Calculations on Co5Ge2Si3 (space group P4/mmm) with GGA-PBEsol yield a formation energy of -0.4 eV per atom.